Calculated properties

rev-vdW-DF2 predicts that CH3C(O)CHC(CH2)O* on Pt(111) (remark: this method missed its lab check) has a ΔE_form with CH4, H2O and H2 gases as the energy reference of 5.04 eV.

r2SCAN meta-GGA predicts that N on O's site in amorphous In-Zn oxide (In:Zn = 1:2) (at an O site originally bonded to Zn at 1.92 Å, Zn at 1.99 Å, Zn at 2.08 Å, In at 2.10 Å, Fermi level at the conduction band minimum, against ½N2 and ½O2) (remark: a learned potential made the glass; not checked against measurements, and a related check on crystals missed; one site in one model) has a formation energy in charge state +1 of 4.53 eV and a formation energy in charge state -1 of 4.06 eV.

RPBE//rev-vdW-DF2 predicts that Ru(CH3CH)Cp(CO)2 adsorbed on Ru(10-15) (remark: the same calculation in rev-vdW-DF2 missed its lab check; some starts fell apart, so it may be short-lived) has an energy of formation from Ru(s), CH4(g), H2O(g) and H2(g) of 11.52 eV.

HSE06 (relaxed in HSE06) predicts that O vacancy in a-InGaZnO4 (mean over sites, E_F = E_c, versus ½O2) (remark: a learned potential made the glass; not checked against measurements; some of its traps are shallow in r2SCAN, and may ionise in a larger cell) has a formation energy in charge state 0 of 3.50 eV.